AlF3, recoiling Al atom, α-AlF3 (176 atoms, 0 K), recoil from a site with 6 F neighbours, about 3° from [10-10], 40° from the closest bond, line passing 1.1 Å from the F atom 1.4 Å along the path, one MD trajectory after a 81 eV kick
functional: r2SCAN molecular dynamics
PKA kinetic energy at t = 36.15 fs: 21.62 eV
PKA kinetic energy at t = 53.98 fs: 0.88 eV
PKA kinetic energy at t = 80.65 fs: 0.22 eV
PKA kinetic energy at t = 121.65 fs: 1.38 eV
PKA kinetic energy at t = 182.99 fs: 1.31 eV
PKA kinetic energy at t = 269.62 fs: 0.05 eV